Simulation summary

Task: estimate the r²SCAN+SOC result for the point defect Sb$_{Sn}$ in tetragonal CSn$_2$Y$_4$ in I4/mmm, No. 139 (substituted fraction x = 1/10).
Answer: energy of substitution -0.59 eV

Task: estimate the PBEsol+D3(BJ) result for the point defect Ca$_{Rb}$ in rhombohedral rubidium cadmium tin chloride Rb$_2$CdSnCl$_6$ in R$\bar{3}$, No. 148 (substituted fraction x = 1/8) (remark: doubtful: it includes the strain energy of another functional's geometry).
Answer: energy of substitution -0.07 eV

Task: estimate the SevenNet-l3i5 (machine-learned potential) result for N substituting for O (next to 1 Ga and 2 Ta) in GaTaO4 in Cmmm (1 in 16).
Answer: energy of substitution 4.80 eV

Q: What does DFT (r2SCAN) give for the point defect Al$_{Si}$ in orthorhombic yttrium copper silicide Y$_2$Cu$_3$Si in Pmm2, No. 25 (substituted fraction x = 1/4)?
A: The energy of substitution is 0.59 eV.

Task: estimate the r²SCAN+rVV10 result for the point defect Pb$_{Al}$ (11-fold site) in trigonal Pt-Al compound Pt$_2$Al$_3$ in P$\bar{3}$m1, No. 164 (substituted fraction x = 1/27).
Answer: energy of substitution 2.54 eV

Task: estimate the DFT (LDA) result for the point defect P$_{Si}$ (site 7 of 7) in trigonal Ge$_2$Si$_7$Sn$_3$ in P3m1, No. 156 (substituted fraction x = 1/21) (remark: doubtful: it includes the strain energy of another functional's geometry).
Answer: energy of substitution -0.01 eV

Task: estimate the hybrid DFT (HSE06) result for Bi substituting for Se in Cu2HgGeS2Se2 in C2 (1 in 8).
Answer: energy of substitution 1.87 eV

Q: What does DFT (r2SCAN) give for the point defect Hf$_{La}$ in orthorhombic lanthanum copper oxide LaCuO$_3$ in Ama2, No. 40 (substituted fraction x = 1/6) (remark: doubtful: it includes the strain energy of another functional's geometry)?
A: The energy of substitution is -0.74 eV.